## tetragonal BiOI [P4/nmm], Ti substituting for Bi, 1 in 8
PBE+D3(BJ) results
energy of substitution: -2.0 eV

## TaInS2 [P3m1], oxygen substituting for sulfur (O(S)), 1 out of 18
SevenNet-l3i5 (machine-learned potential) results
energy of substitution: -1.0 eV

## Ga2AsSb [Pmm2], tin substituting for arsenic (Sn(As)) (site 1 of 2), 1 out of 6
MACE-MPA-0 (machine-learned potential) results
energy of substitution: 0.8 eV

## Mg2Zn5O7 [R3m], aluminum substituting for zinc (Al(Zn)) (site 5 of 5), 1 out of 15
PET-OMat-S (machine-learned potential) results
energy of substitution: -2.7 eV